At the r2SCAN+rVV10 level, NiAuIn2 (space group Fm-3m) shows a modulus of rigidity (G) of 12 GPa and a Young's modulus E of 36 GPa.

According to r2SCAN meta-GGA, Sr2InAl3 (space group Cm) has a modulus of rigidity (G) of 34 GPa and a Young's modulus E of 81 GPa.